YSi/CdZnTe2 (001) Schottky junction by DFT (r2SCAN) → interface energy -0.94 J/m²
cubic CsF (110) on a cubic La2Hf2O7 (110) substrate by r²SCAN+rVV10 → work of separation 0.64 J/m², shortest distance across 2.09 Å, interface dipole -1.41 eV
Heusler Co2MnSn (111) on a hexagonal CdSe (10-10) substrate by r²SCAN+rVV10 → shortest distance across 2.29 Å, interface dipole -0.97 eV
orthorhombic BiInO3 (100) with an anti-PbCl2-type Cs2S (001) overlayer by r²SCAN+rVV10 with HSE06 band edges → valence offset (film less substrate) 0.93 eV